Q: What does DFT (LDA) give for Ag2HgSiSeTe3 (Cm, #8) (Cm site ordering, fraction of unlike pairs = 50%) (remark: doubtful: it includes the strain energy of another functional's geometry)?
A: The energy relative to the Cm order with 67% unlike pairs is 67.45 meV/atom.

Q: What does DFT-PBEsol give for Ag2CdSiSTe3 (P1, #1) (P1 site ordering, fraction of unlike pairs = 67%)?
A: The energy relative to the Cm order with 67% unlike pairs is -3.732 meV/atom.

Task: estimate the PET-OMat-S (machine-learned potential) result for Fe3Co6Ni2Pd4 (P1).
Answer: energy relative to the Cm order with 67% unlike pairs -0.243 meV/atom

Q: What does DFT (LDA) give for Ag2CdSnSTe3 (P1) (remark: doubtful: it includes the strain energy of another functional's geometry)?
A: The energy relative to the Cm order with 67% unlike pairs is -2.663 meV/atom.